First-principles data

B1 MnO, (110) facet, 7.9 Å thick layer by DFT-PBE (remark: not the ground state) → work function 3.4 eV
Hf2SeSTe2, 2D sheet by DFT-PBEsol (remark: doubtful) → work function 4.8 eV
orthorhombic Al4NiTi (Amm2, No. 38), (010) facet, 3.9 Å thick layer by DFT (LDA) → work function 4.1 eV
tetragonal SnZnSb2 (I-42d, No. 122), (110) facet, 6.7 Å thick layer by DFT-r2SCAN → work function 4.7 eV
monoclinic PdCoGe2 (P21, No. 4), (001) facet, 9.7 Å thick layer by DFT (LDA) → work function 4.7 eV
beta-MoSi2 (P6222, No. 180), (0001) facet, 8.8 Å thick layer by DFT-r2SCAN → work function 4.1 eV [experiment: MoSi2 (I4/mmm): work function 4.73 eV]
TaS2, 2D sheet by DFT (LDA) → work function 5.4 eV
tr6-CaSi2, (11-20) facet, 3.9 Å thick layer by DFT-PBEsol → work function 3.6 eV
rhombohedral GeBiSbTe4 (R3m, No. 160), 2D sheet, number of layers: 2 by DFT (LDA) (remark: doubtful) → work function 5.4 eV
GeCrTe3, neutral Te-on-Cr antisite in a sheet, 30-atom cell by DFT (LDA) → work function 4.7 eV
fcc Cd, (001) facet, 11.3 Å thick layer by revPBE+D3(BJ) → work function 4.0 eV [experiment: Cd (hcp (A3), P63/mmc): work function 3.92 eV (thermionic)]
Pt2Mo-type Ni2V (Immm, No. 71), (100) facet, 5.0 Å thick layer by DFT (LDA) → work function 4.6 eV
monoclinic Ni3P2Cl2 (C2/m, No. 12), (010) facet, 6.3 Å thick layer by DFT-PBE → work function 5.5 eV
cubic HgBa (Pm-3m, No. 221), (110) facet, 17.3 Å thick layer by DFT-PBEsol → work function 2.6 eV
tetragonal Rh2LaB2C (I4/mmm, No. 139), (100) facet, 3.9 Å thick layer by DFT-r2SCAN → work function 3.7 eV
orthorhombic FeTeS (Pmn21, No. 31), (010) facet, 14.6 Å thick layer by DFT-PBEsol (remark: doubtful) → work function 4.8 eV
4H-Ag (P63/mmc), (0001) surface, 4.7 Å film by DFT-r2SCAN → work function 4.5 eV [experiment: Ag (Fm-3m): work function 4.7 eV (photoelectric)]
Hf4AuZn (C2/m), (100) surface, 5.7 Å film by DFT-PBEsol → work function 4.0 eV
Fe2P-type Pt2Ge, (10-10) facet, 5.9 Å thick layer by DFT-r2SCAN → work function 5.1 eV
WMoO6 (Amm2), sheet, 2 layers by optB88-vdW (remark: doubtful) → work function 8.3 eV
FeB, (001) slab, thickness: approx. 8 Å by DFT-r2SCAN (remark: doubtful) → work function 4.6 eV
WMoS2Te2 (Cm), sheet, 2 layers by r2SCAN+D3(BJ) (remark: doubtful) → work function 5.9 eV
Bi, (11-20) film, about 14 Å thick, with Sn for the outermost Bi by HSEsol (remark: doubtful: this k-mesh is coarse for a metal) → work function 4.2 eV
TiNiSi4 (R-3m), (11-20) surface, 7.3 Å film by DFT-PBEsol → work function 4.6 eV